At the r2SCAN meta-GGA level, Y segregated at the Σ7 (21$\bar{3}$0)[0001] symmetric tilt grain boundary in hcp Ru (Ru substitutional site, 1.1 Å off the boundary plane, 1 solute/0.61 nm²) (remark: this method missed its lab check) shows a segregation energy from a substitutional site in bulk Ru (negative if bound) of -1.85 eV.